First-principles data

| crystal | system | theory | remark | result |
|---|---|---|---|---|
| fluorinated β-Ga2O3(010) with 2.9 terminal and 8.7 bridging F per nm² | surface Ga atom (bonded to 2 O and 2 F, and to Cl of the adsorbate; 1.2 Å below the adsorbate-free surface's top heavy atom; one of 2 alike) beside reacted SiMe3Cl (split into C3H9Si (on F) and Cl (on Ga)), surface coverage 0.73 nm⁻² | r2SCAN+rVV10 | the surface is metastable, as it has a lower form; other products may be lower | shortest Ga-O bond distance 1.84 angstrom; length of the longest gallium–oxygen bond 1.85 angstrom; shortest Ga-F bond distance 1.96 angstrom; length of the longest gallium–fluorine bond 1.97 angstrom; Ga–Cl bond length to the adsorbate 2.36 angstrom |
| amorphous InGaZnO4 bearing 6.9 OH groups per square nanometer | surface Ga atom (bonded to 4 O, and to N of the adsorbate; 0.9 Å below the adsorbate-free surface's top heavy atom) beside the adsorbed product of the step O-W(NtBu)2(NMe2)* + H2O → O-W(NtBu)2(OH)* + HNMe2 (earlier: W(NtBu)2(NMe2)2 binds at O-H and loses NMe2 as HNMe2), surface coverage 0.86 nm⁻² | r2SCAN+rVV10 | one small patch, and a learned potential made the glass; the surface is metastable, as it has a lower form; the product may have lower forms | shortest Ga-O bond distance 1.87 angstrom; length of the longest gallium–oxygen bond 2.01 angstrom; Ga–N bond length to the adsorbate 2.00 angstrom |